Calculated properties

formula & symmetry & theory & DOS at E$_F$ [per eV per atom] \\
\hline
Rh$_3$Cu$_7$ & C2/m & r²SCAN & 0.94 \\
Mg$_4$Rh$_3$Au & R-3m & r²SCAN & 0.37 \\
La$_2$Rh$_2$Cu & Immm & r²SCAN & 0.60 \\
YZrW$_4$ & F-43m & r²SCAN & 0.72 \\
CsAu$_3$Si & C2/m & r²SCAN & 0.22 \\
EuRh$_2$Ge$_2$ & I4/mmm & r²SCAN & 0.49 \\
Ti3MoRh2 & P4/mmm & r²SCAN & 0.62 \\
Mg$_5$Pd$_4$Ga & P4/mmm & r²SCAN & 0.31 \\